DFT results

| crystal | space group | system | method | result | experimental value |
|---|---|---|---|---|---|
| Mn3Ru3In2C2 | P4mm | - | MACE-MPA-0 (machine-learned potential) | lowest optical phonon at the zone centre (negative if imaginary) 74.07 cm⁻¹ | - |
| cubic perovskite strontium titanium trioxide | - | ε = +1.5% along [111], all other strain components zero | SevenNet-l3i5 (machine-learned potential) | lowest optical phonon at the zone centre (negative if imaginary) -163.3 cm⁻¹ | - |
| L10 NiFe | P4/mmm | +3% [001] uniaxial strain | GGA-PBEsol | lowest optical phonon at the zone centre (negative if imaginary) 200.3 cm⁻¹ | - |
| rhombohedral ScAlN₂ | R3̄m | - | PET-OMAD-S (machine-learned potential) | lowest optical phonon at the zone centre (negative if imaginary) 211.9 cm⁻¹ | - |
| hexagonal Au₂Cu₂InAl | P6̄m2 | - | PET-OMat-S (machine-learned potential) | lowest optical phonon at the zone centre (negative if imaginary) -65.69 cm⁻¹ | - |
| TaRuCoAl | P4mm | at 2 GPa | GGA-PBEsol | lowest optical phonon at the zone centre (negative if imaginary) 145.3 cm⁻¹ | - |
| nitratine (nitrate of soda) | R3̄c | +0.75% (0001) biaxial strain | GGA-PBEsol | lowest optical phonon at the zone centre (negative if imaginary) 69.27 cm⁻¹; mean electronic relative permittivity 2.277; long-wavelength refractive index (mean over directions) 1.509; birefringence (extraordinary less ordinary index) -0.231 | unstrained NaNO3 (nitratine, R-3c): refractive index 1.5 (at 589 nm, mean refractive index); unstrained NaNO3 (nitratite, R-3c): size of the birefringence 0.251 (at 589 nm, uniaxial negative) |
| rhombohedral InGa₃O₆ | R3 | +1.2% [0001] uniaxial strain | GFN1-xTB (tight binding) | lowest optical phonon at the zone centre (negative if imaginary) 79.44 cm⁻¹ | - |